PBEsol+U predicts that a 2D form of CuCl2 (uniaxial strain εyy = +1.5%, y in-plane and ⊥ shortest lattice vector) (remark: doubtful: it relaxed to a cell whose proportions differ from the given one's by over 8%) has an ionization potential of 7.0 eV.

DFT (LDA) predicts that a 2D form of Pt3TeS2Se3 (isotropic in-plane strain of -2%) has an ionization potential of 5.7 eV.

MS2 gives a 2D form of Mo4Se7S (remark: doubtful) an ionization potential of 5.4 eV.

DFT-PBEsol gives a sheet of SnPtS4 (on the lattice of SnPtSe4) an ionization potential of 6.3 eV.

DFT-PBE predicts that a 2D form of ZrAsBr (isotropic in-plane strain of +4%) (remark: doubtful) has an ionization potential of 6.4 eV.

DFT-PBEsol predicts that a 2D form of InTe has an ionization potential of 5.0 eV.

DFT-r2SCAN gives a sheet of GeSe2 an ionization potential of 5.9 eV.

DFT-r2SCAN predicts that a sheet of BiTeI (+2% biaxial strain in its plane) (remark: doubtful) has an ionization potential of 6.3 eV.

HSE06@PBE gives a 2D form of W2Se3S (remark: doubtful) an ionization potential of 5.5 eV.

DFT-PBE gives a 2D form of Bi2Te2Se (isotropic in-plane strain of +2%) an ionization potential of 5.6 eV.

DFT-PBE gives a 2D form of InGaSe3 (uniaxial strain εyy = +2%, y in-plane and ⊥ shortest lattice vector) (remark: doubtful) an ionization potential of 6.2 eV.

DFT-r2SCAN gives a 2D form of MgFeClBr3 (uniaxial strain εyy = +4%, y in-plane and ⊥ shortest lattice vector) an ionization potential of 5.7 eV.